Compound; Symmetry; System; Theory; Remark; Result
cubic Y2O3; Ia-3; Zr on Y's site, on the 8a site with 6 O neighbours at a mean 2.28 Å; DD-RSH-CAM; "less sure for a partly filled d or f shell; a lower state may be missing; the host's gap may be too wide; this method missed its lab check"; "transition level above valence band (+1/0) 6.12 eV; transition level below conduction band (+1/0) 0.96 eV"
reaction of TaCl₅ with CH₃OH to form Ta(CH₃O)Cl₄ and HCl in the gas phase; -; -; transition-state theory with Eckart tunneling on ωB97M-V//ωB97X-D3(BJ); "this method missed its lab check on rates; overstated, as the saddle lies below the reactants"; "log10 of the reaction probability per collision (100 °C, high-pressure limit) -3.2; log10 of the reaction probability per collision (200 °C, high-pressure limit) -3.5; log10 of the reaction probability per collision (300 °C, high-pressure limit) -3.7; log10 of the reaction probability per collision (400 °C, high-pressure limit) -3.8"
layered hexagonal (held flat) Al0.75Sc0.25N with Y on 16.7% of the cation sites; -; clamped to the wurtzite phase's (0001) plane at +2% biaxial strain, one quasi-random Al28Sc12Y8N48 cell; PBEsol; not checked against measurements; "lattice constant a 3.425 Å; lattice constant c 4.519 Å"
splitting of the germanium–hydrogen bond of Ge(SiH₃)F₂–H (a cluster mimicking SiGe) by the HF₂⁻ anion in water; -; microsolvated by 3 extra waters, 1 mol/L etchant, associative route; ωB97M-V/SMD//B3LYP-D4; "this method missed its lab check; no saddle was found, so a constrained structure stands in for it"; Gibbs energy of the first transition state relative to the separated reactants (Ge-F forms, 25 °C) 10.8 kJ/mol
amorphous In-Ga oxide (In:Ga = 1:1); -; "In atom (bonded to 5 O and 1 H; to 5 O without the defect; 1.80 Å from the defect) at interstitial H (charge -1; as H on metal; nearest metals Ga at 1.6 Å, In at 1.8 Å, Ga at 3.3 Å, In at 3.3 Å and In at 3.5 Å)"; LAK on r2SCAN geometries; "such values missed their lab check, which had only other elements; a learned potential made the glass; usually not the lowest form at this charge; includes a lasting rearrangement of the glass"; quadrupole coupling C_Q of ¹¹⁵In 171 MHz
wurtzite zinc(II) oxide; P6₃mc, No. 186; silver–hydrogen complex (Ag_{Zn}–Hᵢ), defect charge of 0; r2SCAN; such values missed their lab check; "initial-state O 1s binding-energy shift from the perfect crystal (one atom 2.0 Å from the defect's centre) 1.23 eV; initial-state O 1s binding-energy shift from the perfect crystal (mean over 2 atoms 2.4 Å from the defect's centre) -0.35 eV; initial-state O 1s binding-energy shift from the perfect crystal (one atom 2.5 Å from the defect's centre) -0.28 eV; initial-state O 1s binding-energy shift from the perfect crystal (one atom 3.2 Å from the defect's centre) 0.15 eV; initial-state O 1s binding-energy shift from the perfect crystal (mean over 2 atoms 4.0 Å from the defect's centre) 0.06 eV"
Ga single atom + V_S(top) in free-standing 1H-NbS₂ monolayer; -; -; rev-vdW-DF2; not checked against measurements; "barrier to pass through the sheet from where it lands (from above) 3.12 eV; barrier to pass through the sheet from where it lands (from below) 3.38 eV"
Br loss from GeFBr⁺ to give GeF⁺ in the gas phase; -; -; ωB97M-V//ωB97X-D3(BJ); not checked against measurements; dissociation energy at 0 K 0.59 eV